PET-OMat-S (machine-learned potential) predicts that Sn<sub>2</sub>Mn<sub>3</sub>V<sub>3</sub> [P-6m2] (-0.8% biaxial strain in the (0001) plane) has an E<sub>strained</sub> − E<sub>unstrained</sub> of 1.256 meV/atom and an average in-plane stress (tensile positive) of -1.750 GPa. MACE-MPA-0 (machine-learned potential) predicts that SiGe [P2<sub>1</sub>/m] (+1% biaxial strain in the (001) plane) has an E<sub>strained</sub> − E<sub>unstrained</sub> of 2.189 meV/atom and an average in-plane stress (tensile positive) of 1.592 GPa. PET-OMat-S (machine-learned potential) predicts that TiTaC2 [R-3m] (-1.5% biaxial strain in the (0001) plane) has an E<sub>strained</sub> − E<sub>unstrained</sub> of 8.404 meV/atom and an average in-plane stress (tensile positive) of -8.437 GPa. SevenNet-l3i5 (machine-learned potential) predicts that Sn<sub>4</sub>KP<sub>3</sub>O<sub>12</sub> [R3c] (+2.4% biaxial strain in the (0001) plane) (remark: doubtful: this method may have relaxed the cell to another structure than the given one) has an E<sub>strained</sub> − E<sub>unstrained</sub> of 1.617 meV/atom and an average in-plane stress (tensile positive) of 0.530 GPa. LDA predicts that AlGaSb<sub>2</sub> [R3m] (-2.25% uniaxial strain along [0001]) has an E<sub>strained</sub> − E<sub>unstrained</sub> of 4.524 meV/atom and a σ (uniaxial, tension positive) of -2.287 GPa. EAM (force field) predicts that Mg2Pb [Fm-3m] (-2% uniaxial strain along [110]) has an E<sub>strained</sub> − E<sub>unstrained</sub> of -0.423 meV/atom and a σ (uniaxial, tension positive) of 0.246 GPa. MACE-MPA-0 (machine-learned potential) predicts that Zr<sub>2</sub>SrBaO<sub>6</sub> [P4/mmm] (+3.6% shear strain between [100] and [001]) has an E<sub>strained</sub> − E<sub>unstrained</sub> of 4.444 meV/atom and a shearing stress (τ) of 2.621 GPa. PBE predicts that Ga<sub>5</sub>In<sub>3</sub>N<sub>4</sub>As<sub>4</sub> [P3m1] (+1.5% uniaxial strain along [1-100], other dimensions held) has an E<sub>strained</sub> − E<sub>unstrained</sub> of 1.412 meV/atom and a σ (uniaxial, tension positive) of 1.613 GPa. PET-OMat-S (machine-learned potential) gives CuAu-type copper indium diselenide (-2% biaxial strain in the (001) plane) an E<sub>strained</sub> − E<sub>unstrained</sub> of 3.922 meV/atom and an average in-plane stress (tensile positive) of -1.248 GPa. r2SCAN gives NaMgAs [P4/nmm] (-1% uniaxial strain along [100]) an E<sub>strained</sub> − E<sub>unstrained</sub> of 0.567 meV/atom and a σ (uniaxial, tension positive) of -0.801 GPa. PBE+D3(BJ) predicts that Ga<sub>3</sub>InSe<sub>3</sub>S [P3m1] (-2.4% biaxial strain in the (0001) plane, other dimensions held) has an E<sub>strained</sub> − E<sub>unstrained</sub> of 10.94 meV/atom and an average in-plane stress (tensile positive) of -2.971 GPa. MACE-MPA-0 (machine-learned potential) gives Ni<sub>3</sub>Pt<sub>3</sub>Fe<sub>2</sub> [Cmmm] (+3% uniaxial strain along [010]) an E<sub>strained</sub> − E<sub>unstrained</sub> of 7.383 meV/atom and a σ (uniaxial, tension positive) of 6.056 GPa.